Computed values

BaCu2O2 (I41/amd), temperature: 150 | hybrid DFT (HSE06) | lattice contribution to the thermal conductivity at 150 K, maximum over all directions (Boltzmann transport, HSE06): 5.57 W/m-K | mean phonon thermal conductivity κph at 150 K for isotopically pure material (Boltzmann transport, HSE06): 5.04 W/m-K | HSE06-BTE ratio of four-phonon to total scattering for heat-conducting modes at T = 150 K: 9.7 % | phonon mean-free-path at a normalised accumulated thermal conductivity of 0.5 at 150 K (Peierls–Boltzmann equation, HSE06): 23.0 nm | lattice thermal conductivity along the a axis at 150 K from the Boltzmann transport equation with HSE06: 5.57 W/m-K | bb component of the lattice thermal conductivity tensor at 150 K (BTE with HSE06 force constants): 5.57 W/m-K